defect complex of an oxygen vacancy and an added sulfur atom near the a-HfO2/a-In2O3 heterointerface, at a depth of 0.6 Å in amorphous In2O3 from interface 1 by TASK (remark: one site in one model; the glass itself may hold the carrier; the passivant doesn't stay bonded at the defect; includes a wider rearrangement of the stack; the same calculation in HSE06 missed its lab check) -> thermodynamic charge-state transition energy (+6/0) measured from the valence band top of amorphous In2O3 1.06 eV